Simulation summary

[DFT-r2SCAN] Ag4 Ga4 In1 (space group P42/nmc): ⟨q_Bader⟩(Ag) = -0.22 e, ⟨q_Bader⟩(In) = 0.44 e, ⟨q_Bader⟩(Ga) = 0.11 e